{"formula": "CsKNaSb", "sg": "P-3m1, No. 164", "xc": "r²SCAN+rVV10", "nearest neighbours (Na–Sb) [Å]": 3.27, "nearest neighbours (K–Sb) [Å]": 3.64, "nearest neighbours (Cs–K) [Å]": 3.82}
{"formula": "NaTl2Rh3F12", "sg": "R-3m", "xc": "r²SCAN", "nearest neighbours (Rh–F) [Å]": 1.97, "nearest neighbours (Na–F) [Å]": 2.47, "nearest neighbours (Tl–F) [Å]": 2.61}
{"formula": "C12H16FNO4", "sg": "P-1, No. 2", "xc": "r²SCAN+rVV10", "nearest neighbours (H–N) [Å]": 1.05, "nearest neighbours (C–H) [Å]": 1.08, "nearest neighbours (C–O) [Å]": 1.25, "nearest neighbours (C–F) [Å]": 1.36}
{"formula": "Zr6TiSb2", "sg": "P-62m", "xc": "r²SCAN", "nearest neighbours (Zr–Ti) [Å]": 2.71, "nearest neighbours (Zr–Sb) [Å]": 2.98}
{"formula": "CsHg2TiI8", "sg": "P-1", "xc": "r²SCAN+U+rVV10", "nearest neighbours (Ti–I) [Å]": 2.72, "nearest neighbours (Hg–I) [Å]": 2.74, "nearest neighbours (Cs–I) [Å]": 3.77}
{"formula": "C6H14Cl2N2O2Pt", "sg": "Pc, No. 7", "xc": "r²SCAN+rVV10", "nearest neighbours (H–O) [Å]": 0.98, "nearest neighbours (H–C) [Å]": 1.09, "nearest neighbours (N–C) [Å]": 1.28, "nearest neighbours (N–Pt) [Å]": 1.98, "nearest neighbours (H–Cl) [Å]": 2.21, "nearest neighbours (Pt–Cl) [Å]": 2.30}
{"formula": "AgAu2Bi", "sg": "P4/mmm", "xc": "r²SCAN", "nearest neighbours (Au–Au) [Å]": 2.81, "nearest neighbours (Ag–Au) [Å]": 2.93, "nearest neighbours (Au–Bi) [Å]": 3.08}
{"formula": "Sc2Ir5Ge", "sg": "Pbam", "xc": "r²SCAN", "nearest neighbours (Ir–Ge) [Å]": 2.58, "nearest neighbours (Ir–Ir) [Å]": 2.70, "nearest neighbours (Sc–Ir) [Å]": 2.70}
{"formula": "Ni3IrGe2", "sg": "Pmc21, No. 26", "xc": "r²SCAN", "nearest neighbours (Ni–Ge) [Å]": 2.29, "nearest neighbours (Ir–Ge) [Å]": 2.48}
{"formula": "MgHf2In3", "sg": "Cmmm, No. 65", "xc": "r²SCAN", "nearest neighbours (In–In) [Å]": 3.03, "nearest neighbours (Hf–In) [Å]": 3.06, "nearest neighbours (Mg–In) [Å]": 3.06}
{"formula": "BiV5O10", "sg": "C2/m, No. 12", "xc": "r²SCAN+U", "nearest neighbours (V–O) [Å]": 1.77, "nearest neighbours (Bi–O) [Å]": 2.42}
{"formula": "Ag2CuCoO4", "sg": "P2/m", "xc": "r²SCAN+U", "nearest neighbours (Co–O) [Å]": 1.91, "nearest neighbours (Cu–O) [Å]": 1.97, "nearest neighbours (Ag–O) [Å]": 2.08}
{"formula": "Pb3SbBr3", "sg": "P21/m, No. 11", "xc": "r²SCAN+rVV10", "nearest neighbours (Pb–Br) [Å]": 3.00, "nearest neighbours (Pb–Sb) [Å]": 3.10}
{"formula": "K2CdTe2", "sg": "Ibam, No. 72", "xc": "r²SCAN+rVV10", "nearest neighbours (Cd–Te) [Å]": 2.86, "nearest neighbours (K–Te) [Å]": 3.49}
{"formula": "Ti3Cu", "sg": "P4/mmm, No. 123", "xc": "r²SCAN", "nearest neighbours (Ti–Cu) [Å]": 2.69, "nearest neighbours (Ti–Ti) [Å]": 2.87}
{"formula": "Fe2Ni5Zn", "sg": "I4/mmm, No. 139", "xc": "r²SCAN", "nearest neighbours (Fe–Ni) [Å]": 2.47, "nearest neighbours (Ni–Ni) [Å]": 2.50, "nearest neighbours (Ni–Zn) [Å]": 2.50}
{"formula": "K3Pb2PaO6", "sg": "P-3m1", "xc": "r²SCAN", "nearest neighbours (Pb–O) [Å]": 2.17, "nearest neighbours (Pa–O) [Å]": 2.18, "nearest neighbours (K–O) [Å]": 2.85}
{"formula": "ErBe3P3", "sg": "R-3, No. 148", "xc": "r²SCAN", "nearest neighbours (Be–P) [Å]": 2.20, "nearest neighbours (Er–P) [Å]": 2.76}
{"formula": "NiCu12Zn3", "sg": "P4/mmm, No. 123", "xc": "r²SCAN", "nearest neighbours (Cu–Cu) [Å]": 2.50, "nearest neighbours (Ni–Cu) [Å]": 2.50, "nearest neighbours (Cu–Zn) [Å]": 2.55}
{"formula": "In2NpO6", "sg": "P42/mnm", "xc": "r²SCAN", "nearest neighbours (Np–O) [Å]": 2.07, "nearest neighbours (In–O) [Å]": 2.14}
{"formula": "Hf2Nb3Ru", "sg": "P63/mmc, No. 194", "xc": "r²SCAN", "nearest neighbours (Nb–Ru) [Å]": 2.68, "nearest neighbours (Hf–Nb) [Å]": 3.09}
{"formula": "MgPdSn4", "sg": "I4/mcm, No. 140", "xc": "r²SCAN", "nearest neighbours (Pd–Sn) [Å]": 2.88, "nearest neighbours (Mg–Sn) [Å]": 3.09}
{"formula": "Sr3Cu2Zn9", "sg": "Immm, No. 71", "xc": "r²SCAN", "nearest neighbours (Cu–Zn) [Å]": 2.47, "nearest neighbours (Zn–Zn) [Å]": 2.59, "nearest neighbours (Sr–Zn) [Å]": 3.23}
{"formula": "LaAu2Al2", "sg": "P4/nmm, No. 129", "xc": "r²SCAN", "nearest neighbours (Au–Al) [Å]": 2.54, "nearest neighbours (La–Al) [Å]": 3.40}